Computed values

Ag_Se point defect in suspended monolayer 2H-WSe2 by dielectric-dependent range-separated hybrid r2SCAN (remark: such values missed their lab check) -> transition level above valence band (+1/0) 0.98 eV, transition level below conduction band (+1/0) 1.59 eV, transition level relative to the vacuum level (+1/0) -4.78 eV, transition level above valence band (0/-1) 1.96 eV, transition level below conduction band (0/-1) 0.62 eV, transition level relative to the vacuum level (0/-1) -3.81 eV
Li/Ti co-doped zinc-blende AlN (4.17% Li and 8.33% Ti, as fractions of cation sites), stress-free, one quasi-random Al42Ti4Li2N48 cell by r2SCAN+rVV10 -> effective coordination number of N 3.9, mean bond length of N 1.896 Å